Simulation summary

1. SrCaGe4 (F-43m): DFT-r2SCAN principal component of the electric field gradient at the strontium site 0.00 ×10²¹ V/m², principal component of the electric field gradient at the calcium site 0.00 ×10²¹ V/m², principal component of the electric field gradient at the germanium site 5.63 ×10²¹ V/m², EFG asymmetry (Ge) 0.00, abs(C_Q) for Ge 26.7 MHz, max. NQR freq. (Ge) 4.45 MHz
2. Co4TeO8 (P-1): r2SCAN+U volume 12 Å³/atom
3. barium orthotellurate (Fm-3m, #225): DFT-r2SCAN CBM effective mass 0.42 mₑ
4. Zn2AuSc3 (P4/mmm, #123): DFT-r2SCAN mean Sc Bader volume 11.9 Å3, mean Au Bader volume 28.4 Å3, mean Zn Bader volume 24.2 Å3
5. PtNiVTa (Pmmm, #47): DFT-r2SCAN imaginary dielectric function ε_2 (interband only) at 3 eV 17, imaginary dielectric function ε_2 (interband only) at 5 eV 11
6. lithium peroxide (Immm, #71): DFT-r2SCAN m_e* (DOS) 2.2 mₑ, conduction-band effective DOS at 300 K 8.1e+19 per cm³, spacing of the two lowest CBs 4.75 eV, hole effective mass 2.1 mₑ, density-of-states mass m_d* for holes 2.5 mₑ, valence band effective density of states N_v at 300 K 1e+20 per cm³
7. Pd3IrB2 (Pm, #6): DFT-r2SCAN mean net atomic charge of Ir from Bader analysis -0.44 e, mean net atomic charge of Pd from Bader analysis -0.04 e, mean net atomic charge of B from Bader analysis 0.28 e
8. AlLu (Pbcm, #57): DFT-r2SCAN imaginary dielectric function ε_2 (interband only) at 3 eV 12, imaginary dielectric function ε_2 (interband only) at 5 eV 7.7
9. brannerite-type cadmium metavanadate (C2/m, #12): DFT-r2SCAN mean net atomic charge of Cd from Bader analysis 1.46 e, mean net atomic charge of V from Bader analysis 2.33 e, mean net atomic charge of O from Bader analysis -1.02 e
10. Ga3Sr3Si2 (Cmcm, #63): DFT-r2SCAN average interband ε₂ between 800 and 2500 nm 18
11. CdNdFrSe3 (Cmcm, #63): DFT-HSE06 (remark: 4f levels left out) calculated E_g (direct) 2.87 eV, calculated band gap with SOC 2.74 eV, calculated minimum direct band gap with spin-orbit coupling 2.74 eV
12. Sr3Sn2As4 (P21/c): r2SCAN+rVV10 m_e* (DOS) 1.0 mₑ, conduction-band effective DOS at 300 K 2.6e+19 per cm³, spacing of the two lowest CBs 0.00 eV, hole effective mass 0.73 mₑ, density-of-states mass m_d* for holes 0.78 mₑ, valence band effective density of states N_v at 300 K 1.7e+19 per cm³
13. AlCr6Si (Pm-3, #200): DFT-r2SCAN (remark: metallic, and in good metals electrons carry most of the heat) bulk-to-shear modulus ratio 0.69, longitudinal sound velocity 6.35 km s⁻¹, transverse acoustic velocity 4.47 km s⁻¹, average sound speed v_avg 4.85 km s⁻¹, θ_Debye 624 K, minimum lattice thermal conductivity κ_min 1.6 W/m·K
14. BiHgCaNa (F-43m, #216): r2SCAN+rVV10 shifted to the HSE06 gap direct absorption coefficient at 589 nm 98 per μm, ideal solar cell efficiency for a 0.5 μm thick absorber with direct absorption only 5.3 %
15. 6H-perovskite Ir2Ba3LiO9: DFT-r2SCAN mean net atomic charge of Li from Bader analysis 0.92 e, mean net atomic charge of Ba from Bader analysis 1.62 e, mean net atomic charge of Ir from Bader analysis 2.01 e, mean net atomic charge of O from Bader analysis -1.09 e
16. PuInTl2Cl6 (P21/c, #14): r2SCAN+U net magnetic moment μ 0.5 μB per atom